Crystal & Case & Method & Remark & ¹⁷O quadrupolar coupling constant C_Q [MHz] & Asymmetry parameter of the nuclear quadrupole interaction \\
\hline
InGaZnO$_{4}$ quenched into the amorphous state at 3 K ps⁻¹ & O atom (bonded to 2 In and 2 Zn; 3.53 Å from the defect) at an O vacancy (charge +2; the missing O was bonded to 1 In and 2 Ga; nearest metals Ga at 2.4 Å, Zn at 2.7 Å, Ga at 2.7 Å, In at 2.8 Å and Zn at 2.8 Å) & DFT (r2SCAN) & such values missed their lab check; a learned potential made the glass & 2.14 & 0.86 \\